We ran SevenNet-l3i5 (machine-learned potential) on SnGe2Si2 (space group R3m) and found that its elastic stiffness coefficient c44 is 27.12 GPa, its Poisson's ratio (Voigt–Reuss–Hill average) is 0.290, its theoretical Vickers hardness (Hv, empirical model) is 4.379 GPa, its longitudinal wave speed cL in a polycrystal is 4.742 km/s, its aggregate shear-wave velocity VS is 2.581 km/s and its Debye temperature from elastic constants is 295.4 K.

We ran MACE-MPA-0 (machine-learned potential) on RhPt2Mg3 (space group P4/mmm) and found that its elastic stiffness coefficient c44 is 77.78 GPa and its Poisson's ratio (Voigt–Reuss–Hill average) is 0.366.

We ran PET-OMat-S (machine-learned potential) on LiCaP (space group P-6m2) and found that its elastic stiffness coefficient c44 is 17.77 GPa, its Poisson's ratio (Voigt–Reuss–Hill average) is 0.240, its longitudinal wave speed cL in a polycrystal is 6.277 km/s, its aggregate shear-wave velocity VS is 3.671 km/s and its Debye temperature from elastic constants is 446.7 K.

When Hf2Ge2SeS (space group P4mm) is calculated with PBEsol, the elastic stiffness coefficient c44 is 81.52 GPa, the Poisson's ratio (Voigt–Reuss–Hill average) is 0.238, the longitudinal wave speed cL in a polycrystal is 4.999 km/s, the aggregate shear-wave velocity VS is 2.933 km/s and the Debye temperature from elastic constants is 372.2 K.

We ran PET-MAD-S 1.6 (machine-learned potential) on BeMgSnSiP4 (space group I-4) and found that its elastic stiffness coefficient c44 is 49.27 GPa, its Poisson's ratio (Voigt–Reuss–Hill average) is 0.269, its longitudinal wave speed cL in a polycrystal is 6.392 km/s, its aggregate shear-wave velocity VS is 3.592 km/s and its Debye temperature from elastic constants is 434.0 K.

When Lu2AuO2 (space group I4/mmm) is calculated with MACE-MPA-0 (machine-learned potential) (remark: doubtful: it relaxed to a cell whose proportions differ from the given one's by over 8%), the elastic stiffness coefficient c44 is 6.66 GPa, the Poisson's ratio (Voigt–Reuss–Hill average) is 0.347, the longitudinal wave speed cL in a polycrystal is 3.021 km/s, the aggregate shear-wave velocity VS is 1.460 km/s and the Debye temperature from elastic constants is 188.3 K.

When Sn2Ge3Si3 (space group R3m) is calculated with SevenNet-0 (machine-learned potential), the elastic stiffness coefficient c44 is 10.83 GPa, the Poisson's ratio (Voigt–Reuss–Hill average) is 0.375, the theoretical Vickers hardness (Hv, empirical model) is 2.199 GPa, the longitudinal wave speed cL in a polycrystal is 4.034 km/s, the aggregate shear-wave velocity VS is 1.803 km/s and the Debye temperature from elastic constants is 207.1 K.

We ran SevenNet-0 (machine-learned potential) on CaInGeH (space group P3m1) and found that its elastic stiffness coefficient c44 is 13.40 GPa, its Poisson's ratio (Voigt–Reuss–Hill average) is 0.364, its longitudinal wave speed cL in a polycrystal is 3.394 km/s, its aggregate shear-wave velocity VS is 1.569 km/s and its Debye temperature from elastic constants is 192.7 K.

We ran PBEsol on BeCu2SnTe4 (space group I-4) and found that its elastic stiffness coefficient c44 is 33.98 GPa, its Poisson's ratio (Voigt–Reuss–Hill average) is 0.302, its longitudinal wave speed cL in a polycrystal is 3.865 km/s, its aggregate shear-wave velocity VS is 2.060 km/s and its Debye temperature from elastic constants is 230.3 K.

We ran PBEsol on HfTi3Si2C6 (space group P3m1) and found that its elastic stiffness coefficient c44 is -2.02 GPa.

When In3Al3P5As (space group P3m1) is calculated with PET-OMAD-S (machine-learned potential), the elastic stiffness coefficient c44 is 28.38 GPa, the Poisson's ratio (Voigt–Reuss–Hill average) is 0.299, the theoretical Vickers hardness (Hv, empirical model) is 4.988 GPa, the longitudinal wave speed cL in a polycrystal is 5.432 km/s, the aggregate shear-wave velocity VS is 2.910 km/s and the Debye temperature from elastic constants is 339.1 K.

When Hf4C2SiSn (space group P-6m2) is calculated with PET-OMAD-S (machine-learned potential), the elastic stiffness coefficient c44 is 103.8 GPa, the Poisson's ratio (Voigt–Reuss–Hill average) is 0.249, the longitudinal wave speed cL in a polycrystal is 4.798 km/s, the aggregate shear-wave velocity VS is 2.772 km/s and the Debye temperature from elastic constants is 362.9 K.

When CaGeIn4Se8 (space group R3m) is calculated with SevenNet-0 (machine-learned potential), the elastic stiffness coefficient c44 is 2.54 GPa, the Poisson's ratio (Voigt–Reuss–Hill average) is 0.442, the longitudinal wave speed cL in a polycrystal is 3.075 km/s, the aggregate shear-wave velocity VS is 0.993 km/s and the Debye temperature from elastic constants is 109.6 K.

When CuSbN2 (space group I-42d) is calculated with GAM, the elastic stiffness coefficient c44 is 68.38 GPa, the Poisson's ratio (Voigt–Reuss–Hill average) is 0.298, the longitudinal wave speed cL in a polycrystal is 5.160 km/s, the aggregate shear-wave velocity VS is 2.766 km/s and the Debye temperature from elastic constants is 380.7 K.

When La6Pb3O2 (space group I4/mmm) is calculated with MACE-MPA-0 (machine-learned potential), the elastic stiffness coefficient c44 is 18.42 GPa, the Poisson's ratio (Voigt–Reuss–Hill average) is 0.310, the longitudinal wave speed cL in a polycrystal is 3.186 km/s, the aggregate shear-wave velocity VS is 1.673 km/s and the Debye temperature from elastic constants is 179.5 K.

When SrMgZn2 (space group R-3m) is calculated with MACE-MPA-0 (machine-learned potential), the elastic stiffness coefficient c44 is 16.09 GPa, the Poisson's ratio (Voigt–Reuss–Hill average) is 0.277, the longitudinal wave speed cL in a polycrystal is 3.708 km/s, the aggregate shear-wave velocity VS is 2.061 km/s and the Debye temperature from elastic constants is 230.6 K.

When CaSc2SnO6 (space group R3) is calculated with SevenNet-0 (machine-learned potential), the elastic stiffness coefficient c44 is 61.55 GPa, the Poisson's ratio (Voigt–Reuss–Hill average) is 0.314, the longitudinal wave speed cL in a polycrystal is 7.095 km/s, the aggregate shear-wave velocity VS is 3.694 km/s and the Debye temperature from elastic constants is 526.0 K.

We ran PET-OMAD-S (machine-learned potential) on LaRu2Ga2C (space group P4/mmm) and found that its elastic stiffness coefficient c44 is 61.96 GPa, its Poisson's ratio (Voigt–Reuss–Hill average) is 0.268, its longitudinal wave speed cL in a polycrystal is 5.387 km/s, its aggregate shear-wave velocity VS is 3.033 km/s and its Debye temperature from elastic constants is 401.6 K.

We ran PET-OMAD-S (machine-learned potential) on TaRh (space group P4/nmm) and found that its elastic stiffness coefficient c44 is 99.44 GPa and its Poisson's ratio (Voigt–Reuss–Hill average) is 0.404.

When Pb4Cd2Se5Te (space group P-3m1) is calculated with PET-MAD-S 1.6 (machine-learned potential), the elastic stiffness coefficient c44 is 25.95 GPa, the Poisson's ratio (Voigt–Reuss–Hill average) is 0.321, the longitudinal wave speed cL in a polycrystal is 3.155 km/s, the aggregate shear-wave velocity VS is 1.619 km/s and the Debye temperature from elastic constants is 177.4 K.

When Mg3PtAl3Ge2 (space group P-62m) is calculated with PET-OMAD-S (machine-learned potential), the elastic stiffness coefficient c44 is 46.61 GPa, the Poisson's ratio (Voigt–Reuss–Hill average) is 0.278, the longitudinal wave speed cL in a polycrystal is 5.151 km/s, the aggregate shear-wave velocity VS is 2.858 km/s and the Debye temperature from elastic constants is 365.5 K.

We ran PBEsol on ZnTiN2 (space group P3m1) and found that its elastic stiffness coefficient c44 is 45.69 GPa.

We ran PET-OMat-S (machine-learned potential) on VPd6In (space group P4/mmm) and found that its elastic stiffness coefficient c44 is 76.90 GPa, its Poisson's ratio (Voigt–Reuss–Hill average) is 0.322, its longitudinal wave speed cL in a polycrystal is 4.734 km/s, its aggregate shear-wave velocity VS is 2.427 km/s and its Debye temperature from elastic constants is 324.4 K.

When ScPd2Mg2 (space group P-3m1) is calculated with PET-OMAD-S (machine-learned potential), the elastic stiffness coefficient c44 is 31.46 GPa, the Poisson's ratio (Voigt–Reuss–Hill average) is 0.334, the longitudinal wave speed cL in a polycrystal is 4.744 km/s, the aggregate shear-wave velocity VS is 2.367 km/s and the Debye temperature from elastic constants is 295.7 K.

We ran MACE-MPA-0 (machine-learned potential) on Fe6TlGe (space group P4/mmm) and found that its elastic stiffness coefficient c44 is 92.37 GPa, its Poisson's ratio (Voigt–Reuss–Hill average) is 0.347, its longitudinal wave speed cL in a polycrystal is 4.721 km/s, its aggregate shear-wave velocity VS is 2.285 km/s and its Debye temperature from elastic constants is 322.5 K.

When Ag2CuSbS4 (space group I-4) is calculated with PBEsol, the elastic stiffness coefficient c44 is 23.45 GPa, the Poisson's ratio (Voigt–Reuss–Hill average) is 0.382, the longitudinal wave speed cL in a polycrystal is 4.244 km/s, the aggregate shear-wave velocity VS is 1.854 km/s and the Debye temperature from elastic constants is 223.5 K.

When Y3Cu3SiGe2 (space group P-62m) is calculated with PET-OMat-S (machine-learned potential), the elastic stiffness coefficient c44 is 77.09 GPa, the Poisson's ratio (Voigt–Reuss–Hill average) is 0.262, the longitudinal wave speed cL in a polycrystal is 5.068 km/s, the aggregate shear-wave velocity VS is 2.880 km/s and the Debye temperature from elastic constants is 360.2 K.

We ran WC on CaCdBr2 (space group R-3m) and found that its elastic stiffness coefficient c44 is -0.95 GPa.

We ran MACE-MPA-0 (machine-learned potential) on SrLuPt2Ga2 (space group P-3m1) and found that its elastic stiffness coefficient c44 is 28.36 GPa, its Poisson's ratio (Voigt–Reuss–Hill average) is 0.314, its longitudinal wave speed cL in a polycrystal is 3.425 km/s, its aggregate shear-wave velocity VS is 1.786 km/s and its Debye temperature from elastic constants is 212.6 K.

When YScIn2N4 (space group I4/mmm) is calculated with PET-OMat-S+D3(BJ) (machine-learned potential), the elastic stiffness coefficient c44 is 111.7 GPa, the Poisson's ratio (Voigt–Reuss–Hill average) is 0.232, the longitudinal wave speed cL in a polycrystal is 6.829 km/s, the aggregate shear-wave velocity VS is 4.036 km/s and the Debye temperature from elastic constants is 568.3 K.

When KSrBiI6 (space group P312) is calculated with MACE-MPA-0 (machine-learned potential), the elastic stiffness coefficient c44 is 2.67 GPa, the Poisson's ratio (Voigt–Reuss–Hill average) is 0.349, the longitudinal wave speed cL in a polycrystal is 1.703 km/s, the aggregate shear-wave velocity VS is 0.819 km/s and the Debye temperature from elastic constants is 73.84 K.

When La2RhGa (space group P4/mmm) is calculated with PBEsol, the elastic stiffness coefficient c44 is -1.07 GPa, the direction-averaged Drude plasma frequency is 4.660 eV, the ωp (basal plane) is 4.487 eV, the Drude plasma frequency for light polarized along c is 4.986 eV, the product of resistivity and electron mean free path, averaged over directions is 11.62 10⁻¹⁶ Ω m² and the ρλ figure of merit for basal-plane transport is 12.24 10⁻¹⁶ Ω m².